Computed values

## SrSn2Te3 [Pmc21], neutral Ar interstitial, 24-atom cell, from the pure elements
optB86b-vdW results
remark: doubtful: it includes the strain energy of another functional's geometry
E_f: 1.92 eV

## WMoS₂Te₂ [R3m, rhombohedral], point defect Br_S (next to 3 Mo), sublattice concentration 1/8
PET-OMat-S (machine-learned potential) results
remark: doubtful: it includes the strain energy of another functional's geometry
substitution energy: 0.74 eV

## La2ScAg [P4mm], (110) surface, 15.1 Å film
DFT-PBEsol results
work function Φ: 3.09 eV

## LaPdAuGe₂ [P4/nmm, tetragonal], (1 0 0) slab, 8.8 Å thick film
N12 results
computed E_g: 0.00 eV

## Cr₂CuC [Pmmn, orthorhombic]
DFT (LDA) results
remark: doubtful: the average over energy may be far from the value at the Fermi level itself, and can even change the other way
average DOS within approximately ±0.4 eV of the Fermi level: 0.912 states/eV per atom

## Pb₅SnTe₆ [C2/m, monoclinic]
PET-OMat-S (machine-learned potential) results
polycrystalline shear modulus in the Voigt-Reuss-Hill approximation: 18.23 GPa
Hill-averaged Young's modulus: 46.97 GPa
Poisson's ratio from the Hill-averaged bulk and shear moduli: 0.289
longitudinal wave velocity of the polycrystalline aggregate: 2.844 km s⁻¹
transverse sound velocity v_t of the polycrystalline aggregate: 1.551 km s⁻¹
Θ_D (elastic): 157.3 K

## SrCoSeO6 [P312]
r2SCAN+rVV10 results
remark: doubtful: the run may have ended in a false, metastable or unconverged electronic or spin state
average DOS within approximately ±0.4 eV of the Fermi level: 0.312 states/eV per atom
spin polarisation in the vicinity of the Fermi level: -95.10 %
largest atomic spin magnetic moment: 0.658 Bohr magnetons

## Pd2Sn3 [P63/mmc], (0001) surface, 6.5 Å film
DFT-PBEsol results
surface energy σ: 0.87 J/m2

## Cd₂HgTe₃ [Cm, monoclinic], point defect v_Te× (site 1 of 6), relative to the pure elements, supercell of 36 atoms
DFT-PBEsol results
E_f: 2.42 eV

## NbVO₅ [P2₁/m, monoclinic], (0 1 0) slab, 9.2 Å thick film
DFT-PBEsol results
surface energy σ: 0.71 J/m2

## RaI₃Br [P1, triclinic]
DFT-r2SCAN results
remark: doubtful: the cell and its end members may not have kept one structure
mixing energy relative to RaI₄ and RaBr₄ in the P1̄ structure: -21.94 meV/atom

## Cs₂LiFeCl₆ [Fm3̄m, cubic]
MS-PBEl results
remark: not the ground state
net magnetic moment μ: 0.50 Bohr magnetons per atom

## Cd₂Zn₃Te₅ [Cm, monoclinic], point defect v_Te× (site 5 of 5), 30-atom supercell
DFT-HSE06 results
computed widest DOS gap near the Fermi level E_F: 1.910 eV
computed occupied-unoccupied gap: 1.910 eV
expt.: Cd0.4Zn0.6Te (alloy, zinc blende, F-43m): optical gap = 1.7 eV (film, direct; thermally evaporated, annealed at 400 C in Ar, UV-VIS-NIR spectroscopy)

## BaCa₂P₂ [P3̄m1, trigonal], (101̄1) slab, 10.8 Å thick film
vdW-DF2 results
remark: doubtful: it includes the strain energy of another functional's geometry
surface energy σ: 0.50 J/m2

## V7Al [R-3m], Zn substituting for Al, 1 in 4
vdW-DF2 results
remark: doubtful: it includes the strain energy of another functional's geometry
substitution energy: 0.86 eV

## Rb2SrSnTe4 [I-42m], (100) surface, 13.0 Å film
DFT-HSE06 results
computed E_g: 2.13 eV

## Ba₄Te₃Se [Im3̄m, cubic]
DFT-PBEsol results
electron band mass: 0.24 mₑ

## Co₂Pt₂NiAl, (110)-oriented film, ~8 Å thick, outermost Al replaced by Ti
DFT-PBEsol results
average DOS within approximately ±0.2 eV of the Fermi level: 1.050 states/eV per atom
spin polarisation in the vicinity of the Fermi level: -34.35 %
largest atomic spin magnetic moment: 2.054 Bohr magnetons

## HfPdZn₂ [F4̄3m, cubic], point defect v_Zn× (next to 4 Pd and 4 Zn), 32-atom supercell
AM05 results
average DOS within approximately ±0.4 eV of the Fermi level: 0.440 states/eV per atom

## TiNb₅Al₂C₄ [P3̄m1, trigonal], point defect Nb_Ti×, relative to the pure elements, supercell of 48 atoms
SG4 results
remark: doubtful: it includes the strain energy of another functional's geometry
E_f: 0.38 eV

## ZnVO3 [Cmcm], P substituting for O (4-fold site), 1 in 18
DFT-HSE06 results
computed occupied-unoccupied gap: 1.775 eV
net spin magnetisation per cell: 5 Bohr magnetons
largest atomic spin magnetic moment: 0.792 Bohr magnetons

## PdCu₂In [P4/mmm, tetragonal], point defect Pd_In×, 32-atom supercell
r2SCAN+D3(BJ)-ATM results
average DOS within approximately ±0.4 eV of the Fermi level: 0.320 states/eV per atom

## PtCu6Zn [P-6m2]
DFT-r2SCAN results
unit-cell parameter a: 5.170 angstrom
c lattice constant: 4.234 angstrom

## LaSF [P6̄m2, hexagonal]
DFT (LDA) results
computed E_g: 1.43 eV
expt.: LaSF (tetragonal, PbFCl type, P4/nmm): optical gap = 3.0 eV (diffuse reflectance)